- bulk tetragonal (P4mm) PbZr0.5Ti0.5O3, ordered alloy, stress-free: r2SCAN+rVV10 (remark: not checked against measurements) edge a of its 10-atom cell 5.640 Å, edge b of its 10-atom cell 5.640 Å, edge c of its 10-atom cell 4.257 Å